a-InGaO (In:Ga = 2:1), In atom (bonded to 5 O; 3.65 Å from the defect) at an O vacancy (charge 0; the missing O was bonded to 2 In and 1 Ga; nearest metals In at 1.7 Å, Ga at 1.9 Å, In at 2.4 Å, In at 3.4 Å and In at 3.4 Å) by LAK on r2SCAN geometries (remark: such values missed their lab check, which had only other elements; a learned potential made the glass; it may ionize in a larger cell) => C_Q(¹¹⁵In) -166 MHz